{"compound": "α-Al₂O₃", "space_group": "R3̄c", "system": "(Zn_Al + C_Al) complex, charge -1, spin 1/2, about C1 symmetry", "method": "PBEsol on HSE06 geometries", "combined contribution of all aluminum atoms to the net spin magnetisation [electrons]": 0.06, "combined contribution of all carbon atoms to the net spin magnetisation [electrons]": 0.62, "combined contribution of all oxygen atoms to the net spin magnetisation [electrons]": 0.31, "combined contribution of all zinc atoms to the net spin magnetisation [electrons]": 0.00}